Simulation summary

Crystal & Functional & Remark & Reaction energy with each species adsorbed separately [eV] \\
\hline
SiH2OH* dissociation into SiH2* and OH* on Ru(10-15) & rev-vdW-DF2 & not checked against measurements; a bond is so stretched that an adsorbate may be little more than its pieces & -0.06 \\
formation of cyclo[CCHCHCHCH]* and H* from a chemisorbed Cp ligand on Mo(111) & RPBE//rev-vdW-DF2 & not checked against measurements & 0.10 \\